hexagonal ZrAuPb (No. 187)
functional: DFT-PBEsol
cell volume per atom: 21.3 Å3/atom

trigonal Mo<sub>3</sub>TiC<sub>2</sub>Ge<sub>2</sub> (No. 156)
functional: DFT-HSE06
calculated VBM–CBM gap: 0.00 eV

hexagonal ScN (No. 187)
functional: DFT-r2SCAN
density: 4.166 g cm⁻³
average nearest-neighbor distance: 2.280 Å
a-axis length: 3.101 Å
c-axis length: 2.823 Å
average nearest-neighbor distance at the 6-coordinate Sc site: 2.280 Å
experimental value: ScN (phase not stated): density = 4.21 g/cm³ (theoretical density, cubic)

cubic Zn<sub>2</sub>Si (No. 225)
functional: PET-OMat-S (machine-learned potential)
polycrystalline longitudinal sound velocity: 4.197 km/s
S-wave velocity of the polycrystalline material: 1.756 km/s
Θ<sub>D</sub> (elastic): 229.1 K

LaAgAl6 (P4/mmm)
functional: DFT-HSE06
remark: doubtful: it includes the strain energy of another functional's geometry
E<sub>form</sub>: -0.28 eV/atom

Cu2TiS3 (C2/m)
functional: DFT-PBEsol
E<sub>form</sub>: -0.83 eV/atom

tetragonal RbCsTe (No. 129)
functional: TASK
calculated direct gap E<sub>g</sub>,dir: 4.107 eV

orthorhombic ZrSi<sub>2</sub>C<sub>3</sub> (No. 44), -1.5% uniaxial strain along [010]
functional: PET-OMAD-S (machine-learned potential)
remark: without LO-TO splitting
top zone-centre optical mode: 768 cm⁻¹